Computed values

Task: estimate the HSE06 result for the (11-20) face of BaNi₃ (space group R-3m) (4.1 Å thick film).
Answer: electronic density of states near the Fermi level (within about 0.2 eV) 0.227 states/eV per atom, electron spin polarization in an energy window around E_F 17.54 % and maximum local spin moment 1.047 μB